As measured, ZnO (P63mc) has an electron mass of 0.28 m_e (density-of-states). We ran DFT (LDA) on ZnO (zinc oxide) and found that its electron effective mass m* is 0.15 m_e. We ran DFT-PBEsol on InAlP2 [P3m1] (+0.8% biaxial strain in the (0001) plane) and found that its electron effective mass m* is 0.36 m_e. We ran DFT-r2SCAN on GeSiC₂ [#115] and found that its electron effective mass m* is 0.30 m_e. We ran mBJ on Ge₂STe [#160] (ε_biax = +1.5% in the (0001) plane) and found that its electron effective mass m* is 0.26 m_e. We ran DFT-r2SCAN on cubic rubidium selenide (ε_biax = -0.75% in the (001) plane) and found that its electron effective mass m* is 0.33 m_e. When BeZn₂S₃ [#156] (ε_biax = +3% in the (101̄0) plane) is calculated with GLLB-SC, the electron effective mass m* is 0.24 m_e. We ran PBE+D4 on rocksalt calcium sulfide (-1% axial strain in the [001] direction) (remark: doubtful) and found that its electron effective mass m* is 0.42 m_e. When Sr₂MoWO₈ [#82] is calculated with DFT-PBEsol (remark: doubtful), the electron effective mass m* is 3.39 m_e. When vacancy-ordered double perovskite rubidium hexachlorozirconate [#225] is calculated with DFT-r2SCAN (remark: doubtful), the electron effective mass m* is 1.96 m_e. When MgZnSe₂ [#156] (ε_biax = -1% in the (0001) plane) is calculated with PBEsol+D3, the electron effective mass m* is 0.13 m_e. We ran GLLB-SC on BN [F-43m] (+2% biaxial strain in the (001) plane) and found that its electron effective mass m* is 0.40 m_e. We ran DFT-PBE on In2AlN3 [P-3m1] and found that its electron effective mass m* is 0.12 m_e. We ran DFT-PBEsol on Y₂ScInN₄ [#166] and found that its electron effective mass m* is 0.39 m_e. We ran DFT-PBEsol on GeSi₇ [#115] (remark: doubtful) and found that its electron effective mass m* is 0.34 m_e. We ran DFT-r2SCAN on Ga3P2As [I-4m2] (remark: doubtful) and found that its electron effective mass m* is 0.31 m_e. When antiperovskite K₃OI is calculated with DFT-PBEsol, the electron effective mass m* is 0.31 m_e. When Ga₂InN₃ [#156] is calculated with DFT-PBE, the electron effective mass m* is 0.08 m_e. We ran GFN1-xTB (tight binding) on cubic boron arsenide (under an applied pressure of 6 GPa) and found that its electron effective mass m* is 0.34 m_e. When rocksalt sodium bromide is calculated with AM05, the electron effective mass m* is 0.32 m_e. We ran DFT-PBE on Li₂PdO₂ [#71] and found that its electron effective mass m* is 0.86 m_e. Experimentally, BP (zincblende, F-43m) at ambient pressure has an electron mass of 0.67 m_e (300 K). When zinc-blende BP [F-43m] (at 20 GPa) is calculated with DFT-PBEsol, the electron effective mass m* is 0.31 m_e. When ZnTe (F-43m) is measured, the electron mass is 0.12 m_e (weighted average over directions). When ZnTe (zinc telluride) is calculated with PBE+D4, the electron effective mass m* is 0.09 m_e. As measured, unstrained SiC (zincblende, F-43m) has an electron mass of 0.31 m_e. When 3C-silicon carbide (+1% axial strain in the [001] direction) is calculated with DFT-PBEsol, the electron effective mass m* is 0.29 m_e. We ran DFT-PBE on rutile germanium dioxide (under an applied pressure of 4 GPa) and found that its electron effective mass m* is 0.22 m_e.